DFT results

Formula	Symmetry	System	Theory	Remark	Result	experimental value
HfIrGa₅	P4/mmm, tetragonal	neutral hafnium self-interstitial, 28-atom supercell	r2SCAN-L	-	density of states within about 0.4 eV of the Fermi energy 0.354 states/eV per atom	-
Mn₄GaC₂As	P-6m2, hexagonal	(11-20) facet, 4.4 Å slab	GGA-PBEsol	-	density of states within about 0.2 eV of the Fermi energy 0.621 states/eV per atom; spin polarisation near the Fermi level -24.74 %; maximum local spin moment 2.389 μ_B	-
Ir₂RhSn₄	P1, triclinic	-	GGA-PBEsol	-	crystallographic density Dx 11.60 g/cm3; mean nearest-neighbour distance 2.662 Å; mean nearest-neighbour (NN) distance of rhodium for a coordination number of 8 2.750 Å; mean nearest-neighbour (NN) distance of iridium for a coordination number of 8 2.743 Å	-
Ir	P6₃/mmc, hexagonal	(0001) facet, 15.5 Å slab	WC	-	E_vac − EF 5.65 eV	Ir (Fm-3m): work function = 5.67 eV (one particular crystal face)
IrRhZnSn	F-43m	(110) surface, 11.0 Å film	GGA-PBEsol	-	E_vac − EF 4.95 eV	-
Cs2NaScH6	Fm-3m	(110) surface, 12.5 Å film	r²SCAN	-	electron affinity (EA) 2.10 eV	-
La₂Ni	C2/m, monoclinic	(110) facet, 10.5 Å slab	GGA-PBEsol	-	E_vac − EF 2.75 eV	-
Ag9Cu	P4/m	(110) surface, 9.0 Å film	HSE	doubtful: it includes the strain energy of another functional's geometry	surface formation energy 0.97 J m⁻²	-